Computed values

Compound	Symmetry	Functional	Energy of formation [eV per atom]
YCu$_3$Ga$_2$	Cmmm	DFT (r2SCAN)	-0.42
SrGeTeS	P2$_1$/m	DFT (r2SCAN)	-1.20
RhSn	P2$_1$/c	DFT (r2SCAN)	-0.44
CaLa$_3$N	Pm-3m	DFT (r2SCAN)	-0.53
ordered Sr$_{0.5}$Ca$_{0.5}$NiP	P6$_3$/mmc	DFT (r2SCAN)	-0.99
I-Cu$_2$WS$_4$	I-42m	r²SCAN+rVV10	-0.52
AgAl$_2$AsSe$_2$	I-4m2	r²SCAN+rVV10	-0.65
Ni$_4$Be$_3$Zn	P4/mmm	DFT (r2SCAN)	-0.41
LuHg2	P6/mmm	DFT (r2SCAN)	-0.37
AlGeI4Br2	I-42m	r²SCAN+rVV10	-0.41
BiAl2Te2	R-3m	r²SCAN+D4	-0.33
InTaOF$_4$	C2	r²SCAN+rVV10	-2.98